DFT results

bare Pt(111), Ge atom (in GeH3; bonded to 3 H, and to Pt of the surface) of the adsorbed product of the step GeH4 → GeH3* + H*, coverage 0.94 per nm² by r2SCAN ΔSCF on r2SCAN+rVV10 geometries (remark: not checked against measurements; the program warned about the relaxation's electronic state; a 3p hole stands in for the 3d one; the product may have lower forms) → work-function-corrected Ge 3d5/2 binding energy shift vs. Ge with 4 bonded H neighbours in GeH₄ vapour (Φ of the adsorbate-free surface added) -2.26 eV, initial-state Ge 3d5/2 binding energy shift (vs. Ge bound to 4 H in gaseous GeH₄, work function of the adsorbate-free surface added) 0.76 eV, final-state (FS) term of the Ge 3d5/2 CLS (ref. Ge bound to 4 H in GeH₄ gas, adsorbate-free surface WF added) -3.02 eV